Simulation summary

MGGAC predicts that Sr₂HfTe₄ in Pbam has an average electron effective mass of 0.54 m0.
PET-OMat-S (machine-learned potential) gives CaAgGa₂Si in Imm2 a lowest zone-center optical phonon frequency (negative if imaginary) of 47.42 1/cm.
HSEsol+SOC predicts that SnGeSi6 in R3 has a density of states within about 0.2 eV of the Fermi energy of 0.077 states/eV per atom.
HSE predicts that vanadium diantimonide in I4/mcm has a calculated Eg of 0.0 eV.